DFT results

Calculations on HfMgO3 [R-3] with SCAN+rVV10 yield an electron band mass of 2.11 mₑ.
Calculations on Rb2CdZnF6 [Fm-3m] with LDA yield an electron band mass of 0.42 mₑ.
Calculations on ordered BiSBr0.5I0.5 [Pmm2] with SG4 yield an electron band mass of 0.20 mₑ.
Calculations on Br2Cl4Rb2Zr [I4/mmm] with AM05 (remark: doubtful) yield an electron band mass of 1.77 mₑ.
With AK13, we obtain for Mg3PbSeTe3 [P3m1] an electron band mass of 1.06 mₑ.
With r²SCAN, we obtain for ScIn2AlN4 [Cmmm] an electron band mass of 0.18 mₑ.
Calculations on Sr3W2O9 [R-3m] with r2SCAN+D3(BJ) yield an electron band mass of 0.79 mₑ.
Calculations on As2S6Ti [R3] with rVV10 yield an electron band mass of 1.73 mₑ.
Calculations on GaInS6Zn3 [R3m] with HSE06 yield an electron band mass of 0.25 mₑ.
Calculations on N2ScY [Pmmn] with r²SCAN (remark: doubtful) yield an electron band mass of 0.22 mₑ.
With PBEsol, we obtain for AgC2Na [P4/mmm] an electron band mass of 0.34 mₑ.
With r2SCAN+D3(BJ), we obtain for C2FNO [P-1] (remark: doubtful) an electron band mass of 4.09 mₑ.